Calculations on Os migration by the interstitial mechanism in Ti5Si3 [P63/mcm] with r2SCAN meta-GGA (remark: not checked against measurements; a lower, disordered structure isn't counted) yield a migration barrier Em (∥ [001]) of 0.11 eV, a migration barrier in all three dimensions of 2.92 eV and a dissolution energy of Os at the rate-limiting saddle point (reference: bulk osmium) of 1.92 eV.
With RPBE, we obtain for diffusion of the W vacancy along the (103)[010] symmetric tilt grain boundary in C11b WSi2 (remark: not checked against measurements) a [010] migration barrier of 4.05 eV, a [3̄01] migration barrier of 6.46 eV, a migration barrier along the easiest direction, referenced to bulk of -1.69 eV and a migration barrier in the easiest direction minus the bulk's, plus the segregation energy of -2.47 eV.
Calculations on Cr migration by the vacancy mechanism in theta-TaN [P-6m2] (path: the lowest for long-range travel within one plane, on Ta's site, paired with a vacancy of Ta) with RPBE (remark: not checked against measurements) yield an activation energy for migration of 3.13 eV, a pressure derivative of the migration barrier, dE_m/dP of 3.4 Å^3, a strain derivative of the migration barrier for biaxial strain in the (001) plane (tensile positive) of -129 meV/%, a min. dE_m/dε over orientations (uniaxial stress ∥ [100], tensile ε > 0) of -102 meV/% and a max. dE_m/dε over orientations (uniaxial stress ∥ [100], tensile ε > 0) of 66 meV/%.
Calculations on Crᵢ diffusion in orthorhombic nickel monosilicide [Pnma] (lattice constants ordered as b < a < c) with r2SCAN meta-GGA (remark: not checked against measurements) yield an in-plane migration barrier, (100) plane of 2.56 eV, an upper bound on the migration barrier for three-dimensional diffusion of 2.69 eV, a dissolution energy of Cr at the rate-limiting saddle point (reference: bulk chromium) of 4.52 eV, an E_int − E_min, with E_int for the true interstitial and E_min for the lowest-energy form, on a host site of 1.70 eV and an interstitial migration energy Em along a path that never takes a substitutional site of 0.86 eV.